Computed values

At the HSE06 on r2SCAN geometries level, an In atom (neighbours O at 2.10, 2.11 and 2.13 Å; nearest metal Zn at 3.08 Å; 2.24 Å from the defect) with the most spin in its sphere at an O vacancy holding one H (charge 0; as H on metal; the missing O was bonded to 1 In, 1 Ga and 2 Zn; nearest metals Ga at 1.9 Å, Zn at 2.0 Å, In at 2.2 Å, Zn at 2.7 Å and Ga at 3.5 Å) in a-InGaZnO4 at a low density of 5.53 g/cm³ (remark: a learned potential made the glass; it may ionize in a larger cell; this form is never the stable one in HSE06) shows a Ns↑ − Ns↓ in the atom's PAW sphere of 0.238 electrons, a np↑ − np↓ within the atomic PAW sphere of 0.082 electrons and a d-projected spin population within the atomic PAW sphere of 0.000 electrons.